First-principles data

Compound  Space group  Case  Functional  Calculated band gap [eV]
KInP2S7  C2  +1.5% biaxial strain in the (010) plane  HSE06@PBE  3.11
CdZnTe2  P-4m2  on the lattice of HgZnTe2  PBE0  2.43